* LiAuI4 in P2_1/c: r²SCAN+rVV10 computed bandgap 0.75 eV
* LiLaI2 in R-3m: r²SCAN+rVV10, from the Fermi surface mean plasma frequency 2.42 eV
* KLiF2 in Pbca: r²SCAN+rVV10 volumetric mass density 2.58 g/cm³, ΔE vs. competing phases 49 meV atom⁻¹, cohesive energy Ec 4.11 eV per atom
* LiBeB4N5 in Cmcm: r2SCAN volumetric mass density 2.10 g/cm³, ΔE vs. competing phases 19 meV atom⁻¹, cohesive energy Ec 6.18 eV per atom
* Li7NiMo2O10 in P-1: r2SCAN (remark: the magnetic order is undecided) net spin moment 0.10 Bohr magnetons per atom
* SmNbO4 in P2/c: r2SCAN (remark: 4f moments left out) net spin moment 0.00 Bohr magnetons per atom
* ZnAs2 in Pna21: r²SCAN+D4 computed Kane energy EP of the lowest direct interband transition 2.32 eV, computed absorption onset relative to the band gap 0.34 eV
* MgNiSb in Pnma: PBEsol volumetric mass density 6.27 g/cm³, total DOS at the Fermi energy 0.43 per eV per atom